With r²SCAN+rVV10, we obtain for La2PBr2 (P-3m1) a shear modulus of elasticity of 16.0 GPa, a modulus of elasticity in tension of 40.7 GPa, a transverse contraction ratio of 0.27, a D_calc of 4.95 g/cc, a B of 27.3 GPa and an A^U of 0.99. With r²SCAN+rVV10, we obtain for AgAmBr6 (C2/m, no. 12) a shortest Ag–Br distance of 2.62 Å and a shortest Am–Br distance of 2.71 Å. Calculations on Mg3Sr2 (Fdd2, no. 43) with DFT (r2SCAN) yield an average QTAIM atomic volume of Sr of 26.4 Å3 and an average QTAIM atomic volume of Mg of 41.5 Å3. With DFT (r2SCAN), we obtain for SSc2Sn (R3m, no. 160) an absorption cross section per unit volume of a small sphere in water from 400 to 700 nm of 20 μm²/μm³ and an absorption cross section per unit volume of a small sphere in water from 700 to 1350 nm of 5.4 μm²/μm³. With DFT (r2SCAN), we obtain for Li2SbSe3 (C2/m, no. 12) a PDOS(EF) of antimony 5s orbitals per eV per atom of Sb of 0.34, a PDOS(EF) of antimony 5p orbitals per eV per atom of Sb of 0.031 and a PDOS(EF) of selenium 4p orbitals per eV per atom of Se of 0.42. Calculations on C4H2N3O4Rb (P21/c) with r²SCAN+rVV10 yield an energy above the hull (EAH) of 175 meV per atom, an E_coh of 5.18 eV/atom and a D_calc of 2.56 g/cc. Calculations on KN7P4 (Pmn21, no. 31) with DFT (r2SCAN) yield an energy above the hull (EAH) of 0.0 meV per atom, an E_coh of 4.64 eV/atom and a D_calc of 3.08 g/cc. Calculations on Bi3InPd4Sr2 (P-4m2, no. 115) with r²SCAN+rVV10 yield a plasma frequency ωp of 4.34 eV, a Fermi velocity vF (rms) of 5.97 ×10⁵ m/s, a ρλ of 16.0 ×10⁻¹⁶ Ω m², a smallest principal plasma frequency of 3.09 eV, an ωp,max of 4.85 eV and a product of resistivity and electron mean free path along the most favourable axis of 12.9 ×10⁻¹⁶ Ω m².